Computed values

crystal, system, theory, remark, stable charge across the gap of amorphous InGaZnO4 [e]
O vacancy near the amorphous Al2O3/amorphous InGaZnO4 interface, "a-InGaZnO4 side, 0.7 Å from interface 2, local coordination 1 Al + 1 Ga + 1 In", HISS, one site in one model; shallow levels aren't counted; a lower structure may be missing, 2
O vacancy with added F near the amorphous SiO2/amorphous InGaZnO4 interface (model 2), "d_int = 2.1 Å (in a-InGaZnO4, from interface #2)", HSE06 hybrid DFT, one site in one model; shallow levels aren't counted, 1